TiSi2 (space group Fddd), free-standing 3.09 nm thick (010) film, with a the shortest axis and c the longest, 45 atomic layers, both faces Si-terminated and cut 0.72 Å above the next Ti layer, 300 K, current along [100]
functional: RPBE on rescaled r²SCAN geometries
remark: not checked against measurements
ballistic conductance per width: 23.5 G₀/nm
ballistic conductance per cross-sectional area: 0.583 ×10¹⁵ S/m²
ratio to the bulk's ballistic conductance per area: 0.882
ratio to the bulk's conductivity (at the same constant relaxation time): 0.692

clean rhodium (111) surface, ordered monolayer of the phosphonic acid C18H39O3P (R-PO(OH)2 → RPO3H* + ½ H2, R = octadecyl), 4.6 molecules per nm², 2 per cell
functional: BEEF-vdW on rev-vdW-DF2 geometries
remark: not checked against measurements
reaction energy per molecule (from the uncoated surface and the gas, negative if favourable): -2.22 eV
work function of the uncoated surface: 5.36 eV

aqueous reaction Cl2 + Si2H6 → SiH3Cl + SiH3Cl, undissociated molecules at 1 mol/L in pure water, no explicit solvent
functional: ωB97M-V/SMD//B3LYP-D4
remark: checked against only a few measurements
Gibbs energy of reaction at 25 °C: -361.0 kJ/mol
electronic energy of reaction: -363.8 kJ/mol

bare NiAl(110), ordered monolayer of the phosphonic acid C7H9O3P (R-PO(OH)2 → RPO3H* + ½ H2, R = benzyl), 3.46 molecules per nm², 2 per cell
functional: rev-vdW-DF2
remark: this kind of calculation missed its lab check; such tilts were far too large
mean tilt of the tails from the surface normal: 53 degrees

second transition state for hydrolysis of the Si–O bond in the SiO₂ cluster model Si(OH)₂F-OSi(OH)₃ in water, no further explicit waters, etchant at 1 mol/L, associative path; at this point: Si-O breaks and H transfer
functional: ωB97M-V/SMD//B3LYP-D4
Si-O Wiberg bond order (bond to the leaving group): 0.12
intrinsic atomic orbital charge on the central Si: 2.00 e
intrinsic atomic orbital charge on the leaving O: -1.11 e

clean (0001) facet of hexagonal La₂O₃, band of the antisymmetric N-C stretch of CH3 bonded to N (mixed with the rock of CH3 bonded to N; one mode per cell) at the reacting site after the step SiMe3(NMe2) → SiMe3* + NMe2*, 1.2 nm² cell
functional: rev-vdW-DF2
remark: not checked against measurements; the product may have lower forms
infrared intensity (per cell, field normal to the surface): 0.7 km/mol

FeSi-type ruthenium monosilicide, interstitial Pd
functional: HSE
distance from the Pd atom to its nearest neighbour, Si (charge 0): 2.13 Å
distance from the Pd atom to its nearest neighbour, Si (charge -1): 2.13 Å

niobium disilicide (NbSi₂) (space group P6₂22), interstitial Cd
functional: optB86b-vdW on r²SCAN geometries
remark: not checked against measurements; it pushes an atom of Si off its site
solution energy (against bulk Cd): 5.15 eV

trimolybdenum silicide (Mo₃Si) (space group Pm3̄n), V_Si–B complex, B next to 12 Mo, including the vacancy's formation, B taken from α-rhombohedral B, removed Si referred to the pure element
functional: r²SCAN
remark: not checked against measurements
solution energy (without zero-point energy): 1.90 eV

CoSi₂ film grown by thermal ALD from successive Co(CH₂CHCH₂)(CO)₃, SiCl₄ and H₂ exposures, in that order, on Co/Si-terminated CoSi₂(110), doses: 10 Pa for 2 s then 100 Pa for 10 s then 100 Pa for 10 s, with 5 s purges
functional: a mean-field microkinetic model on RPBE//rev-vdW-DF2 (worse than guessing on published processes)
remark: this model missed its lab check; the model has no sink for the precursor's carbon, so any that stays limits growth; no growth of CoSi2; that may be false, as this functional puts deposition too far uphill
net Co growth per cycle (400 °C): 0.00 atoms/nm²
net Si growth per cycle (400 °C): 0.00 atoms/nm²

an N vacancy with added 2 H near the interface of Si3N4 on the polar faces of Al0.25Ga0.75N, 1.2 Å into the amorphous Si3N4 from interface 1, the metal face, (0001), of Al0.25Ga0.75N against Si3N4
functional: HSE
remark: one site in one model; this method missed its lab check
transition level above valence band of Al0.25Ga0.75N (+1/-1): 3.50 eV

a Si vacancy near the interface of SiO2 on Si(111), 1.9 Å into the Si from interface 1, at a site bonded to 4 Si
functional: HISS
remark: one site in one model; one charge is only metastable; the same calculation in HSE06 missed its lab check
transition level above valence band of Si (+2/+1): -0.02 eV

α-quartz SiO2(10-10) with 7.6 vicinal silanols per nm², after adsorbing 1.5 HCl per nm², removal of one surface atom as H2O(g), 1.31 nm² cell
functional: r²SCAN+rVV10
remark: not checked against measurements; an upper bound
removal energy (at the easiest site found, with any ligands taken from the surface): 1.05 eV

cluster of 4 Bi atoms on the clean W termination of WC(0001), lowest form found, unreacted with the surface
functional: GGA-PBEsol
remark: the same calculation in r2SCAN+rVV10 missed its lab check; a larger cell may hold a lower, longer shape
binding energy per atom against isolated adatoms (positive if bound): 0.11 eV
energy to detach one atom as an isolated adatom: 0.11 eV
binding energy per atom against free atoms (positive if bound): 4.54 eV
energy to split into adsorbed clusters of 2 and 2 atoms: 0.36 eV

an O vacancy holding two H in amorphous In-Ga oxide (In:Ga = 1:2), mean over sites
functional: HSE06 (relaxed in HSE06) + transition-state theory with r²SCAN prefactors
remark: a learned potential made the glass; not checked against measurements; only 4 of 8 sites gave a value; a larger cell would probably lower r2SCAN's barrier at some sites
log10 of the lowest-barrier hop's rate per second (charge 0, from two H on metals to one H on metal and a hydroxyl, at 100 °C): 0.7
log10 of the lowest-barrier hop's rate per second (charge 0, from two H on metals to one H on metal and a hydroxyl, at 250 °C): 4.2
log10 of the lowest-barrier hop's rate per second (charge 0, from two H on metals to one H on metal and a hydroxyl, at 400 °C): 6.3

V_O + N near the interface of a-Al₂O₃ on a-InGaZn₄O₇, 1.9 Å into the amorphous Al2O3 from interface 1
functional: HSE
remark: one site in one model; shallow levels aren't counted; includes a wider rearrangement of the stack; a more oxidized form may be more stable
stable charge with the Fermi level at the VBM of amorphous InGaZn4O7: 5 e

monoclinic hafnium oxide (space group P2₁/c), interstitial Li next to a Sr-on-Hf substitution, charge -1
functional: r²SCAN
remark: such values missed their lab check, which had only other elements
initial-state Hf 4f binding-energy shift from the perfect crystal (one atom 2.0 Å from the defect's centre): -0.16 eV
initial-state Hf 4f binding-energy shift from the perfect crystal (one atom 2.3 Å from the defect's centre): -0.17 eV
initial-state Hf 4f binding-energy shift from the perfect crystal (one atom 4.6 Å from the defect's centre): -0.02 eV

ZrSi2 (space group Cmcm), Ge migration by the vacancy mechanism, on Si's site, paired with a vacancy of Si, axes c < a < b
functional: RPBE on r²SCAN geometries
remark: not checked against measurements; activation energies built on it missed their lab check
migration barrier (within the (010) plane): 1.14 eV
upper bound on the migration barrier (in all three dimensions): 1.77 eV
top of the highest hop in which the guest moves (above the lowest guest-vacancy pair): 0.89 eV

SnSSe/PtSe₂ heterobilayer (SnSSe on top, ordered S-Sn-Se from the bottom) at the midpoint between the AbC AcB and AbC BaC stackings, sites lettered from the bottom, anions in capitals, strained to a common lattice
functional: HSE06-D3(BJ) on r²SCAN+rVV10 geometries
remark: not checked against measurements; sensitive to the layer spacing, which this method didn't relax
energy relative to AbC AcB stacking: 24.55 meV per unit cell

gaseous SiEt(NMe2)2, name: bis(dimethylamido)(ethyl)silicon
functional: G0W0@ωB97X-D3(BJ)//ωB97X-D3(BJ)
remark: not checked against measurements
binding energy of occupied level 25 (counted from the highest, with levels of like energy grouped): 27.8 eV

zircon (ZrSiO₄), Ir-on-Si substitution
functional: DD-RSH-CAM
distance from the Ir atom to its nearest neighbour, O (charge +3): 1.72 Å
displacement of the Ir atom from the lattice site (charge +3): 0.32 Å
distance from the Ir atom to its nearest neighbour, O (charge +2): 1.74 Å
displacement of the Ir atom from the lattice site (charge +2): 0.31 Å
distance from the Ir atom to its nearest neighbour, O (charge +1): 1.80 Å
displacement of the Ir atom from the lattice site (charge +1): 0.00 Å

gas-phase ligand-exchange reaction SiF₄ + BBr₃ → SiBrF₃ + BBr₂F
functional: CCSD(T)//ωB97X-D3(BJ)
remark: not checked against measurements; its basis overbinds saddles with such heavy atoms, so the barrier is probably too low
activation enthalpy at 298 K (from separated reactants, singlet path): 126.0 kJ/mol

a shorted capacitor of polar (Pca21) Hf0.5Zr0.5O2 (001) between Mo(110) electrodes, 8 cation planes thick, ordered alloy, bcc Mo strained to fit the film, abrupt single-domain model, polarization counted from cubic fluorite, polarized from bottom to top, with one added H atom between cation planes 3 and 4 from the bottom, one per 79 Å², neutral cell, planes counted from the interface that the polarization points away from
functional: r²SCAN+rVV10
remark: not checked against measurements
density of states at the Fermi level in cation plane 1: 0.11 per eV per cation
density of states at the Fermi level in cation plane 2: 0.0075 per eV per cation
density of states at the Fermi level in cation plane 3: 0.00044 per eV per cation
density of states at the Fermi level in cation plane 4: 3.6e-05 per eV per cation
density of states at the Fermi level in cation plane 5: 5.9e-05 per eV per cation
density of states at the Fermi level in cation plane 6: 0.00071 per eV per cation

Ir growth on Ir(211) by thermal ALD, half-cycle A: Ir(CH₂CHCH₂)₃, half-cycle B: NH₃, doses: 10 Pa for 2 s then 100 Pa for 10 s, with 5 s purges
functional: a mean-field microkinetic model on rev-vdW-DF2 (worse than guessing on published processes)
remark: this model missed its lab check; every site acts as a step edge in the model; the precursor already loosens a ligand as it lands; the model has no sink for the precursor's carbon, so any that stays limits growth; by-products leave only because the model's crowding weakens their binding; unlimited, CVD-like growth from an endless supply of gas, with solid C favoured; not yet steady
net Ir growth per cycle (100 °C): 46 atoms/nm²